Relaxed structures from a DFT study of these cases:
- a regular Si-Si bond with added F near the interface of SiO2 on relaxed Si0.5Ge0.5(001)
- a regular Si-Si bond near the interface of SiO2 on relaxed Si0.5Ge0.5(001)

They can include metastable forms and reference structures, such as a clean host or a free molecule. Learned potentials proposed many of the starting structures, and made any amorphous part.

A periodic cell (FGe47H4O72Si89, charge +2, net moment 1 μB), relaxed in r2SCAN:
213
Lattice="11.1006 0 0 0 11.1006 0 0.0499 0.6202 30.3851" pbc="T T T"
H 2.765 8.3 0.054
O 10.424 5.621 0.153
F 3.051 2.948 0.422
O 5.401 9.137 0.372
O 10.828 0.23 0.473
Ge 6.658 1.108 0.495
Ge 1.702 7.302 0.499
O 3.562 10.896 0.455
Si 0.899 1.333 0.679
Si 4.045 4.179 0.693
Si 9.633 4.419 0.904
Si 7.271 6.694 0.891
Si 9.847 10.112 0.89
Si 5.859 8.359 1.732
Si 2.695 0.3 1.771
Ge 5.682 2.91 1.889
Si 2.77 5.71 1.943
Ge 11.06 2.965 2.044
Ge 0.138 8.507 1.977
Si 8.192 0.115 2.074
Si 8.412 5.559 2.46
Ge 4.254 7.116 3.201
Ge 4.122 1.575 3.26
Si 1.549 9.895 3.295
Ge 9.611 1.557 3.407
Si 1.416 4.343 3.358
Si 6.953 9.758 3.377
Si 6.911 4.169 3.531
Ge 9.824 7.189 3.474
Ge 0.041 0.117 4.689
Si 2.795 2.967 4.716
Si 2.882 8.519 4.675
Ge 5.489 11.186 4.684
Ge 0.05 5.663 4.821
Ge 5.524 5.677 4.753
Si 8.362 8.512 4.809
Si 8.33 2.902 4.889
Ge 1.431 1.546 6.098
Ge 6.936 1.46 6.149
Si 4.118 4.319 6.14
Ge 1.503 7.119 6.106
Ge 6.993 7.064 6.137
Si 4.146 9.857 6.135
Si 9.737 9.89 6.138
Si 9.705 4.312 6.188
Ge 0.037 2.944 7.537
Ge 5.551 2.945 7.521
Si 2.788 5.683 7.541
Ge 0.05 8.514 7.519
Ge 5.577 8.511 7.519
Si 2.778 11.223 7.511
Si 8.351 11.208 7.538
Si 8.336 5.668 7.555
Ge 4.132 1.535 8.908
Ge 9.707 1.535 8.911
Si 1.425 4.323 8.913
Si 6.975 4.301 8.918
Ge 4.157 7.096 8.903
Ge 9.707 7.096 8.903
Si 1.438 9.877 8.922
Si 6.983 9.866 8.909
Si 8.355 2.948 10.303
Si 2.789 2.968 10.3
Ge 5.556 5.674 10.306
Ge 11.101 5.662 10.31
Si 2.798 8.501 10.309
Si 8.327 8.508 10.293
Ge 0.026 11.234 10.33
Ge 5.581 11.24 10.31
Ge 1.442 1.585 11.713
Ge 6.997 1.572 11.708
Si 4.137 4.325 11.686
Si 9.694 4.3 11.702
Ge 1.431 7.064 11.678
Ge 6.964 7.101 11.686
Si 4.166 9.871 11.673
Si 9.678 9.865 11.659
Ge 11.064 8.471 13.018
Ge 0.025 2.995 13.144
Ge 5.592 3.036 13.089
Si 2.761 5.635 13.106
Si 8.311 5.665 13.058
Ge 5.533 8.501 13.105
Si 8.363 11.237 13.083
Si 2.841 11.258 13.054
Si 1.383 9.882 14.283
Ge 9.703 6.997 14.433
Si 7.018 9.845 14.43
Ge 4.246 1.573 14.451
Ge 9.695 1.571 14.5
Si 6.928 4.443 14.533
Ge 4.06 7.084 14.478
Si 1.444 4.316 14.597
Si 2.615 8.521 15.74
Si 8.314 3.037 15.835
Si 8.378 8.466 15.779
Ge 0.072 11.21 15.796
Ge 5.699 11.234 15.84
Si 2.821 2.863 15.928
Ge 0.039 5.736 15.997
Ge 5.495 5.833 15.977
Ge 3.733 10.249 16.888
Si 1.999 0.843 17.001
Si 10.173 9.409 16.982
Si 0.823 7.763 17.104
Si 7.118 1.56 17.177
Si 4.203 4.274 17.287
Si 6.927 7.331 17.258
Ge 9.799 4.167 17.37
H 10.787 3.093 17.841
O 8.341 0.911 18.085
O 7.612 6.218 18.212
O 6.331 8.487 18.266
H 3.918 9.863 18.346
Si 5.486 2.64 18.448
O 3.236 5.088 18.378
O 9.775 9.841 18.521
O 1.814 0.737 18.655
O 1.056 7.677 18.744
O 4.301 1.575 18.84
Si 8.773 5.506 19.079
Si 8.875 10.992 19.227
O 0.824 5.218 19.526
Si 2.86 1.567 19.582
O 2.175 3.014 19.608
Si 2.304 4.596 19.622
O 9.808 6.661 19.579
O 6.215 3.082 19.825
Si 0.306 6.725 19.824
Si 6.491 9.086 19.77
O 7.547 10.305 19.854
O 9.798 0.671 20.321
O 5.044 9.604 20.311
O 8.073 4.838 20.379
O 6.984 7.915 20.793
Si 6.663 4.212 20.881
O 5.469 5.302 20.92
O 3.138 1.055 21.071
O 2.889 5.009 21.057
O 3.854 7.404 21.131
O 0.642 7.206 21.321
Si 4.123 5.876 21.596
Si 4.277 8.904 21.569
Si 10.38 11.422 21.804
O 9.881 9.912 22.048
O 0.884 11.422 22.034
O 3 9.751 22.054
Si 2.479 11.279 22.249
O 6.9 3.485 22.292
Si 6.782 7.902 22.404
O 5.408 8.719 22.738
O 9.735 1.311 22.894
Si 0.509 6.935 22.906
O 6.732 6.395 22.968
O 10.97 5.48 23.2
O 4.114 5.745 23.209
O 7.996 8.561 23.17
Si 9.481 9.08 23.357
O 1.928 7.088 23.644
O 10.601 7.972 23.6
O 2.995 0.694 23.696
O 5.2 2.146 23.822
Si 6.531 3.048 23.799
Si 9.314 1.99 24.294
O 7.713 2.126 24.385
O 9.987 3.434 24.363
Si 3.174 6.382 24.368
Si 10.099 5.016 24.478
Si 7.066 5.882 24.471
O 8.662 5.736 24.575
Si 4.018 1.472 24.686
O 6.385 4.42 24.677
O 9.358 9.954 24.681
O 3.966 7.499 25.222
O 3.222 2.666 25.406
O 2.726 5.22 25.384
O 6.53 6.99 25.537
O 9.828 1.179 25.598
O 10.865 5.388 25.855
Si 10.054 10.712 25.879
O 4.621 11.613 25.855
O 0.541 10.352 25.975
Si 5.214 7.658 26.231
Si 3.185 3.987 26.303
O 5.301 9.217 26.662
O 4.579 4.285 27.07
Si 4.461 10.546 27.058
O 2.875 10.232 27.248
O 1.3 1.333 27.274
O 9.392 10.224 27.283
Si 1.385 10.825 27.277
Si 10.615 5.077 27.404
O 2.147 3.775 27.501
O 4.994 6.837 27.614
O 10.728 3.485 27.737
O 9.134 5.6 27.854
Si 1.047 2.734 28.016
Si 5.163 5.327 28.141
O 0.616 5.918 28.262
O 6.695 4.853 28.353
O 4.967 11.117 28.516
Si 10.167 9.677 28.584
O 0.588 10.276 28.595
O 10.333 8.076 28.651
Si 8.028 5.437 29.001
Si 0.219 7.011 29.381
O 1.231 2.496 29.582
O 4.468 5.347 29.607
H 7.478 2.261 29.68
O 7.556 6.875 29.735
O 9.301 10.117 29.883
Si 5.051 11.218 30.136
O 8.611 4.465 30.175

A periodic cell (FGe47H4O72Si89, charge +3), relaxed in r2SCAN:
213
Lattice="11.1006 0 0 0 11.1006 0 0.0499 0.6202 30.3851" pbc="T T T"
O 10.383 5.519 0.05
O 11.068 0.439 0.344
Ge 6.658 1.087 0.438
Ge 1.611 7.307 0.366
O 5.294 9.115 0.392
O 3.547 10.967 0.443
F 8.424 8.073 0.512
Si 4.112 4.315 0.727
Si 9.981 10.356 0.668
Si 7.398 6.865 0.764
Si 1.057 1.536 0.857
Si 9.574 4.413 0.913
Si 5.764 8.276 1.723
Si 2.766 0.315 1.839
Ge 5.662 2.879 1.831
Ge 0.11 8.608 1.836
Si 2.638 5.726 1.88
Si 8.251 0.137 1.977
Ge 10.98 3.022 2.163
Si 8.378 5.638 2.419
Ge 4.175 7.118 3.168
Ge 4.157 1.593 3.303
Si 6.979 9.735 3.258
Si 1.525 9.898 3.252
Ge 9.558 1.547 3.429
Si 1.389 4.366 3.395
Ge 9.844 7.228 3.387
Si 6.901 4.23 3.468
Ge 5.576 11.184 4.649
Ge 0.033 0.12 4.677
Si 2.801 2.991 4.726
Ge 5.481 5.697 4.713
Si 2.832 8.517 4.661
Si 8.375 8.538 4.75
Ge 0.047 5.75 4.813
Si 8.277 2.933 4.869
Ge 1.425 1.552 6.077
Si 4.123 4.341 6.138
Si 9.693 4.347 6.131
Ge 1.495 7.146 6.13
Ge 6.992 7.086 6.072
Si 4.161 9.869 6.066
Si 9.729 9.893 6.118
Ge 6.938 1.477 6.152
Ge 0.024 2.969 7.504
Ge 5.543 2.958 7.525
Si 2.793 5.704 7.546
Si 8.323 5.69 7.523
Ge 0.035 8.536 7.529
Ge 5.578 8.524 7.484
Si 2.793 11.228 7.48
Si 8.36 11.221 7.532
Ge 4.133 1.536 8.894
Ge 9.716 1.548 8.891
Si 1.425 4.33 8.89
Si 6.981 4.314 8.897
Ge 4.174 7.111 8.888
Ge 9.699 7.101 8.887
Si 1.45 9.889 8.901
Si 6.985 9.873 8.884
Si 2.784 2.97 10.293
Si 8.361 2.958 10.293
Ge 5.569 5.689 10.304
Ge 11.103 5.67 10.302
Si 2.805 8.511 10.302
Si 8.322 8.515 10.287
Ge 0.041 11.25 10.319
Ge 5.585 11.243 10.304
Si 9.692 9.867 11.638
Ge 1.45 1.584 11.71
Ge 7.009 1.573 11.696
Si 4.146 4.327 11.666
Si 9.706 4.301 11.688
Ge 1.443 7.065 11.666
Ge 6.977 7.108 11.684
Si 4.178 9.868 11.664
Ge 11.071 8.473 13.022
Ge 0.03 2.995 13.145
Ge 5.601 3.039 13.086
Si 2.775 5.635 13.108
Si 8.33 5.67 13.051
Ge 5.539 8.502 13.114
Si 8.379 11.235 13.08
Si 2.852 11.253 13.052
Si 1.404 9.87 14.285
Ge 4.257 1.563 14.438
Ge 9.718 6.988 14.438
Si 7.039 9.836 14.428
Ge 9.715 1.558 14.499
Si 6.952 4.45 14.519
Ge 4.08 7.077 14.488
Si 1.453 4.311 14.589
Si 8.334 3.044 15.822
Si 8.383 8.449 15.793
Si 2.631 8.509 15.755
Ge 0.089 11.193 15.805
Ge 5.715 11.234 15.835
Si 2.827 2.847 15.91
Ge 0.055 5.727 16.009
Ge 5.536 5.833 15.987
Ge 3.762 10.236 16.895
Si 2.022 0.827 17.006
Si 10.191 9.379 16.978
Si 0.846 7.746 17.133
Si 7.149 1.56 17.16
Si 4.231 4.248 17.238
Si 6.957 7.324 17.322
Ge 9.825 4.142 17.375
H 10.817 3.057 17.81
O 8.406 0.902 18.005
O 7.658 6.191 18.238
O 3.304 5.095 18.332
H 3.965 9.844 18.348
Si 5.496 2.62 18.429
O 6.382 8.459 18.359
O 9.76 9.795 18.506
O 1.846 0.726 18.657
O 4.354 1.517 18.842
O 1.073 7.656 18.771
Si 8.81 5.462 19.107
Si 8.906 10.998 19.179
O 0.895 5.169 19.461
Si 2.908 1.544 19.581
O 2.276 3.01 19.562
Si 2.389 4.59 19.584
O 9.86 6.596 19.613
O 6.145 3.184 19.792
Si 0.361 6.652 19.836
Si 6.539 9.136 19.837
O 7.548 10.394 19.821
O 9.868 0.675 20.232
O 8.109 4.785 20.401
O 5.084 9.647 20.36
Si 6.646 4.264 20.874
O 5.566 5.464 20.922
O 7.092 8.059 20.927
O 2.993 5.015 21.006
O 3.132 1.057 21.082
O 3.856 7.46 21.118
O 0.74 7.008 21.351
Si 4.171 5.944 21.572
Si 4.287 8.942 21.598
Si 10.375 11.367 21.726
O 9.941 9.814 21.865
O 2.979 9.76 22.049
O 0.86 11.453 22.061
O 6.739 3.507 22.279
Si 2.459 11.285 22.259
Si 6.84 8.06 22.537
O 9.563 1.172 22.779
O 5.387 8.758 22.8
Si 0.524 6.81 22.939
O 6.88 6.542 23.08
O 4.153 5.813 23.185
O 7.982 8.864 23.327
Si 9.57 9.092 23.257
O 11.095 5.351 23.382
O 10.447 7.777 23.415
O 2.998 0.671 23.703
O 1.912 7.094 23.717
Si 6.419 3.095 23.801
O 4.977 2.396 23.955
O 9.566 3.445 23.979
Si 9.081 1.933 24.109
O 7.475 1.959 24.246
Si 3.171 6.325 24.37
Si 10.038 4.87 24.504
O 9.971 10.022 24.477
Si 7.171 5.941 24.558
O 6.523 4.458 24.692
O 8.77 5.848 24.732
Si 3.95 1.446 24.755
O 2.698 5.039 25.224
O 3.948 7.35 25.346
O 9.667 1.277 25.47
O 3.011 2.434 25.63
O 6.553 6.973 25.657
Si 10.238 10.902 25.756
O 4.709 11.551 25.81
O 10.742 4.73 25.953
O 0.733 10.973 26.019
Si 3.087 3.898 26.279
Si 5.202 7.567 26.338
O 5.275 9.132 26.752
O 4.537 4.191 26.954
O 9.54 10.19 27.04
Si 4.524 10.535 27.064
O 2.939 10.31 27.281
Si 1.5 10.985 27.434
O 2.096 3.923 27.541
Si 10.503 4.893 27.523
O 4.991 6.701 27.708
O 8.985 5.365 27.895
O 1.502 1.391 27.996
Si 5.077 5.147 28.117
O 0.409 6.06 28.067
O 10.815 3.475 28.285
Si 1.235 2.908 28.424
Si 10.175 9.737 28.443
O 6.552 4.6 28.471
O 0.666 10.072 28.485
O 5.035 11.128 28.517
O 10.094 8.153 28.75
Si 7.885 5.267 29.067
Si 0.05 7.044 29.292
O 4.2 5.047 29.521
H 7.406 2.24 29.586
O 9.435 10.596 29.592
O 7.373 6.687 29.725
O 1.713 3.009 29.982
Si 5.034 11.204 30.139
O 8.521 4.365 30.278
H 2.798 8.835 30.297

A periodic cell (FGe47H4O72Si89, charge +3), relaxed in r2SCAN:
213
Lattice="11.1006 0 0 0 11.1006 0 0.0499 0.6202 30.3851" pbc="T T T"
H 2.766 8.313 0.053
O 10.441 5.617 0.152
F 3.035 2.948 0.442
O 5.398 9.138 0.371
O 10.836 0.222 0.481
Ge 6.659 1.105 0.48
Ge 1.702 7.308 0.477
O 3.563 10.9 0.452
Si 0.897 1.336 0.673
Si 4.04 4.177 0.682
Si 9.64 4.417 0.889
Si 7.276 6.693 0.878
Si 9.846 10.11 0.881
Si 5.856 8.358 1.727
Si 2.699 0.303 1.766
Ge 5.683 2.908 1.879
Si 2.767 5.716 1.931
Ge 11.056 2.965 2.047
Ge 0.139 8.501 1.969
Si 8.191 0.121 2.068
Si 8.421 5.561 2.45
Ge 4.251 7.115 3.192
Ge 4.127 1.577 3.252
Si 1.419 4.345 3.345
Si 1.546 9.895 3.282
Ge 9.609 1.557 3.402
Si 6.958 9.756 3.365
Si 6.913 4.173 3.511
Ge 9.829 7.187 3.466
Ge 0.043 0.115 4.686
Si 2.798 2.967 4.711
Ge 5.525 5.679 4.746
Si 2.884 8.52 4.671
Ge 5.494 11.187 4.679
Ge 0.056 5.662 4.819
Si 8.364 8.512 4.805
Si 8.329 2.906 4.885
Ge 1.432 1.547 6.089
Ge 6.936 1.462 6.139
Si 4.121 4.32 6.129
Ge 1.507 7.119 6.098
Ge 6.994 7.063 6.128
Si 4.148 9.859 6.125
Si 9.738 9.89 6.13
Si 9.708 4.313 6.178
Ge 0.039 2.943 7.537
Ge 5.55 2.946 7.523
Si 2.794 5.685 7.542
Ge 0.051 8.513 7.519
Ge 5.578 8.509 7.518
Si 2.782 11.225 7.511
Si 8.354 11.209 7.538
Si 8.337 5.67 7.556
Ge 4.134 1.536 8.905
Ge 9.708 1.536 8.906
Si 1.429 4.323 8.905
Si 6.976 4.301 8.912
Ge 4.161 7.096 8.9
Ge 9.71 7.096 8.898
Si 1.441 9.877 8.915
Si 6.984 9.867 8.902
Si 8.357 2.948 10.31
Si 2.79 2.968 10.308
Ge 5.559 5.674 10.316
Ge 11.106 5.663 10.315
Si 2.799 8.502 10.314
Si 8.328 8.508 10.298
Ge 0.03 11.234 10.333
Ge 5.585 11.24 10.317
Ge 1.441 1.584 11.714
Ge 6.998 1.573 11.71
Si 4.138 4.325 11.687
Si 9.697 4.302 11.702
Ge 1.435 7.064 11.678
Ge 6.968 7.102 11.688
Si 4.167 9.87 11.672
Si 9.681 9.866 11.656
Ge 11.066 8.471 13.03
Ge 5.593 3.035 13.103
Si 2.763 5.636 13.118
Si 8.315 5.667 13.069
Ge 5.533 8.501 13.117
Si 8.367 11.238 13.093
Si 2.843 11.258 13.062
Ge 0.026 2.995 13.156
Si 1.387 9.882 14.287
Ge 9.706 6.997 14.441
Si 7.024 9.843 14.433
Ge 4.245 1.57 14.457
Ge 9.699 1.569 14.509
Si 6.931 4.445 14.541
Ge 4.06 7.086 14.486
Si 1.445 4.317 14.605
Si 8.319 3.042 15.847
Si 2.616 8.523 15.752
Si 8.378 8.464 15.79
Ge 0.075 11.206 15.807
Ge 5.7 11.23 15.85
Si 2.823 2.861 15.937
Ge 0.037 5.734 16.014
Ge 5.496 5.834 15.99
Ge 3.737 10.248 16.904
Si 2.003 0.841 17.013
Si 10.172 9.407 16.995
Si 0.823 7.765 17.115
Si 7.123 1.558 17.182
Si 4.2 4.276 17.297
Si 6.927 7.332 17.272
Ge 9.801 4.165 17.392
H 10.791 3.087 17.849
O 8.347 0.91 18.08
O 7.614 6.211 18.212
O 6.335 8.491 18.273
O 3.23 5.089 18.379
H 3.927 9.86 18.359
Si 5.486 2.638 18.457
O 9.771 9.84 18.528
O 1.814 0.736 18.661
O 1.061 7.681 18.748
O 4.297 1.581 18.848
Si 8.773 5.513 19.095
Si 8.875 10.995 19.235
O 0.82 5.224 19.525
Si 2.855 1.57 19.594
O 2.169 3.016 19.603
Si 2.298 4.599 19.629
O 9.809 6.672 19.575
O 6.237 3.085 19.815
Si 0.307 6.733 19.831
Si 6.491 9.091 19.78
O 7.539 10.316 19.852
O 9.8 0.678 20.319
O 5.042 9.603 20.313
O 8.075 4.847 20.393
O 6.992 7.921 20.798
Si 6.665 4.211 20.889
O 5.462 5.29 20.915
O 3.13 1.056 21.079
O 2.885 5.011 21.06
O 3.861 7.4 21.134
O 0.644 7.218 21.322
Si 4.124 5.872 21.601
Si 4.278 8.901 21.575
Si 10.375 11.421 21.806
O 9.853 9.917 22.041
O 0.878 11.404 22.032
O 2.999 9.746 22.054
O 6.897 3.475 22.293
Si 2.473 11.271 22.254
Si 6.783 7.899 22.41
O 5.412 8.72 22.741
O 9.738 1.317 22.892
Si 0.51 6.947 22.909
O 6.722 6.387 22.963
O 10.96 5.495 23.19
O 4.113 5.738 23.213
O 8 8.541 23.186
Si 9.477 9.086 23.359
O 1.931 7.087 23.642
O 10.615 7.995 23.603
O 2.988 0.688 23.699
O 5.194 2.144 23.824
Si 6.528 3.041 23.802
Si 9.313 1.994 24.291
O 7.71 2.117 24.385
O 9.975 3.443 24.352
Si 3.171 6.377 24.369
Si 10.092 5.024 24.467
Si 7.062 5.879 24.467
O 8.658 5.747 24.572
Si 4.012 1.467 24.685
O 6.388 4.414 24.677
O 9.353 9.971 24.676
O 3.961 7.493 25.226
O 3.211 2.657 25.407
O 2.719 5.215 25.383
O 6.526 6.986 25.535
O 9.836 1.192 25.598
O 10.865 5.39 25.843
Si 10.053 10.723 25.875
O 4.616 11.607 25.852
O 0.537 10.354 25.976
Si 5.212 7.654 26.23
Si 3.18 3.981 26.298
O 5.3 9.211 26.665
O 4.579 4.278 27.06
Si 4.457 10.539 27.052
O 1.3 1.327 27.289
O 2.872 10.226 27.254
O 9.388 10.232 27.279
Si 1.383 10.819 27.279
Si 10.614 5.077 27.388
O 2.149 3.774 27.505
O 4.998 6.832 27.616
O 10.727 3.486 27.729
O 9.134 5.6 27.846
Si 1.044 2.736 28.011
Si 5.161 5.318 28.129
O 0.614 5.921 28.249
O 6.691 4.84 28.355
O 4.966 11.115 28.511
Si 10.16 9.677 28.576
O 0.584 10.266 28.597
O 10.316 8.074 28.654
Si 8.027 5.43 28.987
Si 0.215 7.012 29.365
O 1.217 2.513 29.584
O 4.461 5.331 29.597
H 7.483 2.267 29.672
O 7.554 6.868 29.728
O 9.295 10.118 29.88
Si 5.049 11.216 30.125
O 8.615 4.464 30.167

A periodic cell (FGe47H4O72Si89, net moment 1 μB), relaxed in r2SCAN:
213
Lattice="11.1006 0 0 0 11.1006 0 0.0499 0.6202 30.3851" pbc="T T T"
H 2.735 8.324 0.046
O 10.416 5.62 0.153
O 5.39 9.169 0.404
O 10.834 0.252 0.469
Ge 6.654 1.13 0.525
Ge 1.692 7.318 0.524
O 3.543 10.931 0.454
F 3.011 3.003 0.551
Si 0.895 1.363 0.717
Si 4.077 4.21 0.717
Si 6.877 6.445 0.813
Si 9.578 4.453 0.917
Si 9.848 10.136 0.899
Si 5.869 8.328 1.732
Si 2.687 0.314 1.796
Ge 5.689 2.929 1.92
Si 2.8 5.748 1.959
Ge 0.112 8.515 1.993
Si 8.19 0.121 2.089
Ge 11.029 3.003 2.052
Si 8.305 5.63 2.392
Ge 4.255 7.172 3.225
Ge 4.128 1.578 3.28
Si 1.541 9.895 3.312
Ge 9.606 1.57 3.423
Si 1.42 4.365 3.355
Ge 9.78 7.16 3.449
Si 6.938 9.75 3.368
Si 6.942 4.188 3.549
Ge 0.032 0.125 4.694
Si 2.792 2.979 4.714
Ge 5.513 5.678 4.746
Si 2.866 8.522 4.7
Ge 5.495 11.183 4.688
Ge 0.035 5.679 4.805
Si 8.363 8.519 4.796
Si 8.327 2.905 4.908
Ge 1.429 1.554 6.101
Si 4.114 4.328 6.149
Ge 1.483 7.118 6.119
Ge 6.989 7.069 6.131
Si 4.142 9.866 6.147
Si 9.728 9.889 6.144
Ge 6.932 1.46 6.162
Si 9.71 4.319 6.194
Ge 0.037 2.952 7.535
Ge 5.549 2.951 7.517
Si 2.778 5.688 7.537
Si 8.332 5.675 7.546
Ge 0.041 8.519 7.52
Ge 5.577 8.514 7.512
Si 2.775 11.232 7.511
Si 8.345 11.208 7.539
Ge 4.13 1.544 8.912
Ge 9.706 1.536 8.912
Si 1.424 4.327 8.921
Si 6.974 4.306 8.918
Ge 4.155 7.099 8.902
Ge 9.698 7.101 8.909
Si 1.435 9.881 8.927
Si 6.981 9.865 8.916
Si 2.79 2.974 10.295
Si 8.355 2.952 10.291
Ge 5.554 5.679 10.291
Ge 11.094 5.665 10.3
Si 2.799 8.505 10.298
Si 8.321 8.51 10.29
Ge 0.023 11.237 10.322
Ge 5.576 11.244 10.3
Ge 1.444 1.587 11.711
Ge 6.998 1.573 11.704
Si 4.141 4.33 11.683
Si 9.691 4.3 11.7
Ge 1.429 7.067 11.675
Ge 6.96 7.1 11.686
Si 4.167 9.874 11.673
Si 9.675 9.867 11.66
Si 8.308 5.664 13.047
Ge 11.065 8.473 13.003
Si 2.84 11.259 13.044
Ge 0.027 2.998 13.13
Ge 5.594 3.039 13.073
Si 2.762 5.638 13.092
Ge 5.535 8.503 13.093
Si 8.36 11.237 13.072
Si 1.381 9.883 14.278
Ge 4.25 1.577 14.442
Ge 9.703 6.999 14.423
Si 7.016 9.845 14.427
Ge 9.695 1.574 14.488
Si 6.929 4.44 14.526
Ge 4.064 7.086 14.471
Si 1.447 4.315 14.585
Si 2.616 8.52 15.73
Si 8.313 3.032 15.823
Si 8.38 8.465 15.771
Ge 0.072 11.215 15.785
Ge 5.701 11.235 15.83
Si 2.821 2.866 15.918
Ge 0.044 5.74 15.979
Ge 5.498 5.834 15.967
Ge 3.733 10.25 16.877
Si 1.998 0.845 16.989
Si 10.179 9.409 16.968
Si 0.826 7.76 17.093
Si 7.119 1.557 17.168
Ge 9.803 4.168 17.346
Si 4.21 4.269 17.275
Si 6.935 7.324 17.251
H 10.793 3.101 17.834
O 8.34 0.914 18.093
O 7.615 6.219 18.224
O 6.343 8.478 18.276
H 3.912 9.866 18.338
Si 5.49 2.638 18.431
O 3.25 5.075 18.388
O 9.785 9.84 18.516
O 1.815 0.74 18.652
O 1.056 7.67 18.741
O 4.307 1.573 18.84
Si 8.782 5.491 19.067
Si 8.887 10.99 19.217
O 0.838 5.21 19.538
Si 2.867 1.56 19.575
O 2.183 3.006 19.636
Si 2.317 4.588 19.627
O 9.813 6.643 19.589
O 6.207 3.08 19.821
Si 0.312 6.717 19.819
Si 6.51 9.081 19.771
O 7.566 10.299 19.863
O 9.813 0.666 20.318
O 5.067 9.604 20.321
O 8.084 4.819 20.374
O 7.002 7.917 20.806
Si 6.671 4.202 20.872
O 5.488 5.305 20.926
O 3.148 1.036 21.063
O 2.904 5.006 21.064
O 3.87 7.4 21.122
O 0.648 7.199 21.319
Si 4.139 5.875 21.595
Si 4.292 8.897 21.568
Si 10.393 11.415 21.798
O 9.889 9.907 22.043
O 0.897 11.407 22.035
O 3.01 9.736 22.051
Si 2.494 11.266 22.245
O 6.896 3.47 22.285
Si 6.796 7.902 22.415
O 5.414 8.707 22.746
O 9.756 1.309 22.888
Si 0.519 6.932 22.904
O 6.76 6.396 22.979
O 10.98 5.48 23.21
O 4.134 5.756 23.21
O 8.001 8.58 23.185
Si 9.493 9.085 23.36
O 1.941 7.088 23.636
O 10.61 7.971 23.595
O 3.019 0.674 23.691
O 5.199 2.153 23.842
Si 6.54 3.04 23.797
Si 9.317 1.986 24.285
O 9.954 3.445 24.337
O 7.713 2.093 24.363
Si 3.178 6.37 24.37
Si 10.108 5.021 24.493
Si 7.085 5.886 24.486
O 8.684 5.768 24.594
Si 4.023 1.454 24.701
O 6.428 4.412 24.674
O 9.392 9.971 24.675
O 3.961 7.473 25.248
O 2.709 5.184 25.344
O 3.196 2.635 25.405
O 6.525 6.987 25.543
O 9.839 1.192 25.593
O 10.888 5.356 25.863
Si 10.076 10.726 25.887
O 4.635 11.596 25.863
O 0.565 10.382 25.974
Si 3.18 3.97 26.289
Si 5.209 7.637 26.263
O 5.292 9.199 26.685
O 4.599 4.276 26.994
Si 4.469 10.542 27.09
O 1.32 1.346 27.298
O 2.881 10.235 27.252
O 9.409 10.229 27.277
Si 1.396 10.839 27.296
Si 10.616 5.074 27.423
O 2.167 3.781 27.508
O 4.995 6.798 27.629
O 10.751 3.483 27.758
O 9.123 5.58 27.816
Si 1.072 2.745 28.054
Si 5.169 5.27 28.129
O 6.701 4.802 28.316
O 0.608 5.933 28.266
O 4.969 11.124 28.535
O 10.339 8.086 28.647
Si 10.168 9.685 28.599
O 0.592 10.282 28.595
Si 8.016 5.441 28.982
Si 0.214 7.021 29.404
O 1.273 2.511 29.611
O 4.416 5.212 29.551
H 7.464 2.269 29.697
O 7.555 6.868 29.665
O 9.309 10.161 29.875
O 8.619 4.462 30.142
Si 5.047 11.241 30.171
